At the SevenNet-l3i5 (machine-learned potential) level, Al8C5 (space group R-3m) shows a G_H of 44.25 GPa, a Hill-averaged Young's modulus of 118.7 GPa, a second-order elastic constant C11 of 286.6 GPa, a second-order elastic constant C12 of 124.6 GPa, a second-order elastic constant C13 of 58.59 GPa and a second-order elastic constant C33 of 152.0 GPa.

According to LDA, YAl3O6 (space group R3) (on the lattice of InAl3O6) (remark: doubtful) has a directional harmonic mean hole mass ⟨1/m_h*⟩⁻¹ of 1.952 m0.

According to PBEsol, Ni2GeSi (space group Pmc2_1) has a density of states N(E) averaged over approximately E_F ± 0.2 eV of 0.280 states/eV per atom.

At the PBE level, Ba3GeO5 (space group I4/mcm) (+1.5% biaxial strain in the (001) plane) shows an out-of-plane strain normal to (001) of -1.452 %.

According to PET-OMat-S (machine-learned potential), AgAsBr4 (space group P2/m) (at 1 GPa) has a volume per atom of 28.9 Å3/atom.

At the r2SCAN level, ZrSi (space group Cmmm) (remark: without LO-TO splitting) shows a highest optical phonon frequency at Γ of 322 cm⁻¹.

According to LDA, Sn7Ge (space group P-43m) (biaxial ε_∥ = +1.5%, (110) plane) has a density of states N(E) averaged over approximately E_F ± 0.2 eV of 0.087 states/eV per atom, a strain-induced change in total energy of 3.907 meV per atom and a mean biaxial stress (tension positive) of 1.304 GPa.

At the PBEsol level, BiFeO3 (space group R3m) shows a magnetic moment of 0.65 μ_B/atom. In experiments on BiFeO3 (perovskite), the saturation moment per atom is 0.01 μB (in a saturating field, 5 K, weak ferromagnetism of canted antiferromagnet, epitaxial film, SQUID magnetometry).

According to LDA, Sn2GeSi (space group Pmm2) (+1% biaxial strain in the (001) plane) (remark: doubtful) has a density of states N(E) averaged over approximately E_F ± 0.2 eV of 0.067 states/eV per atom.

According to PBEsol, GeSn3Si2N8 (space group C2) has a shortest Sn nearest-neighbour distance of 2.013 angstrom and a distance from tin to the furthest atom in its first coordination sphere of 2.072 angstrom.

According to PBEsol, hexagonal La2O3 (space group P-3m1) (+6.75% shear strain between [1-100] and [11-20]) has a calculated direct gap E_g,dir of 3.882 eV. In experiments on La2O3 (C-form, Ia-3), the optical gap is 5.6 eV (film, onset of strong absorption, UV absorption edge).

According to revTPSS, NbW3 (space group Cmmm) has a density of states N(E) averaged over approximately E_F ± 0.2 eV of 0.392 states/eV per atom and an avg. Fermi velocity v_F of 7.504 10⁵ m/s.

According to PET-OMat-S+D3(BJ) (machine-learned potential), CdZrO2Br2 (space group P4mm) has a volume per atom of 18.8 Å3/atom.

At the HSE06 level, hexagonal InGaO3 (space group P6_3/mmc) (cell parameters taken from LuGaO3) shows a calculated E_gap of 3.09 eV. In experiments on unstrained InGaO3 (β-Ga2O3 type, C2/m), the band gap is 3.3 eV (approximate).

At the PBEsol level, Ca2NF (space group P-3m1) shows a conduction-band effective mass of 0.35 m0.

At the PBE level, NbTa3Si4 (space group Pmmm) (remark: doubtful: it includes the strain energy of another functional's geometry) shows a heat of formation of -0.27 eV per atom.